Calculated properties

We ran PET-OMat-S (machine-learned potential) on awaruite (Ni₃Fe) and found that its heat of formation is -0.09 eV atom⁻¹.
We ran MACE-MPA-0 (machine-learned potential) on CoNiPtCu₃ (space group P3m1, trigonal) (SL with (m, n) = (2, 2)) and found that its heat of formation is 0.02 eV atom⁻¹.